With r2SCAN, we obtain for a neutral Te vacancy (site 1 of 6) in MgHg2Te3 [P3m1] (48-atom cell, from the pure elements) a defect formation energy of 1.27 eV.
With SOGGA, we obtain for the (1 1 0) surface of monoclinic Sc3Te4 [C2/m] (7.8 Å film) (remark: doubtful: it includes the strain energy of another functional's geometry) a γ_surf of 0.70 J/m^2.